When the Langmuir–Hinshelwood step cyclo[CH(O)CHCHCHCHCH](a) + O(a) → cyclo[CCHCH(O)CHCHCH](a) + OH(a) over Mo(321) is calculated with r2SCAN+rVV10//rev-vdW-DF2 (remark: the same calculation in rev-vdW-DF2 missed its lab check), the ΔE‡ from the separately adsorbed reactants is 1.62 eV.

When the reaction Rh(acac)(CO)2* + O* → Rh(CH3C(O)CHC(CH2)O)(CO)2* + OH* on Rh(111) precovered with 7.6 O per nm² (1.57 nm² cell, acac: acetylacetonate) is calculated with RPBE//rev-vdW-DF2 (remark: the layer rearranges into a higher form than its reference, and a lower one may exist; the search may have missed a lower arrangement of the layer), the ΔE‡ from the separately adsorbed reactants is 1.31 eV.

When the surface reaction CH3NC(CH3)NCH2(ads) + O(ads) → CH3NC(CH3)NCH(ads) + OH(ads) on Ru(10-15) is calculated with r2SCAN+rVV10//rev-vdW-DF2 (remark: the same calculation in rev-vdW-DF2 missed its lab check), the ΔE‡ from the separately adsorbed reactants is 1.82 eV.